formula	system	theory	remark	O 1s XPS binding energy shift (initial-state approximation) referenced to the mean of all O sites in the defect-free film [eV]	initial-state O 1s core-level binding energy shift relative to the same atom in the defect-free structure [eV]
InGaZnO4 quenched into the amorphous state at 3 K ps⁻¹	O atom (bonded to 1 In, 2 Ga and 1 Zn; to 1 In and 2 Ga without the defect; 2.45 Å from the defect) at interstitial H (charge -1; as H on metal; nearest metals In at 1.8 Å, Ga at 2.1 Å, Ga at 2.6 Å, Ga at 2.8 Å and Ga at 2.8 Å)	r²SCAN	not checked against measurements; a learned potential made the glass; usually not the lowest form at this charge; includes a lasting rearrangement of the glass; without the cell's charged background, about 0.2 eV higher per unit of positive charge; with the core hole its sign may differ	-0.16	-0.22